crystal & symmetry & system & method & remark & result & experiment \\
\hline
As$_3$GaN$_4$ & P3m1, #156 & - & SevenNet-l3i5 (machine-learned potential) & without LO-TO splitting & highest phonon wavenumber at q = 0 (without LO–TO splitting) 667 cm⁻¹ & - \\
CuO & P4$_2$/mmc, #131 & (001)-plane biaxial strain: +1% & revPBE & - & mean density of states in a window of roughly ±0.2 eV centred on E$_F$ 0.564 states/eV per atom; mean carrier speed at the Fermi energy 2.928 10⁵ m/s; energy difference ΔE with respect to the unstrained lattice 1.083 meV/atom; average of the two in-plane principal stresses (tension taken as positive) 1.762 GPa & - \\
PbTiCSe & R3m, #160 & - & rev-vdW-DF2 & - & theoretical band gap E$_g$ 0.4 eV & - \\
La2Co2AlAs & P4mm & - & PBEsol & - & mean density of states in a window of roughly ±0.2 eV centred on E$_F$ 0.671 states/eV per atom; near-E$_F$ spin polarization 22.37 %; maximum spin magnetic moment on a single atom 0.584 μB & - \\
AlB2N3 & Cm & -1% uniaxial strain along [001] & PBE & - & ε$_s$ 9 & - \\
LaCd2Ge2 & P-3m1 & - & PBE & - & mean density of states in a window of roughly ±0.2 eV centred on E$_F$ 0.477 states/eV per atom & - \\
Ca$_3$LaGe$_8$ & P$\bar{4}$m2, #115 & - & r2SCAN & - & formation energy from the elements -0.5 eV/atom & - \\
zincblende ZnS & - & - & PBEsol & - & energy relative to the P63mc phase -1.36 meV/atom & - \\
SrTiO$_3$ & P4mm, #99 & - & MACE-MPA-0+D3(BJ) (machine-learned potential) & - & formation energy from the elements -3.4 eV/atom & SrTiO3 (Pm-3m): formation enthalpy -1672.4 kJ/mol (298 K) \\
Y$_5$Mn$_4$Rh$_{11}$B$_4$ & P4/mmm, #123 & - & PBE & - & net spin moment 0.5 Bohr magnetons per atom & - \\
In$_4$Al$_2$As$_5$Sb & Cm, #8 & (100)-plane biaxial strain: -1% & PET-OMAD-S (machine-learned potential) & - & energy difference ΔE with respect to the unstrained lattice 1.833 meV/atom; average of the two in-plane principal stresses (tension taken as positive) -1.077 GPa & - \\
MnPtGe & P6$_3$/mmc, #194 & - & PBE & - & mean density of states in a window of roughly ±0.2 eV centred on E$_F$ 0.633 states/eV per atom; near-E$_F$ spin polarization -28.48 %; maximum spin magnetic moment on a single atom 3.530 μB & - \\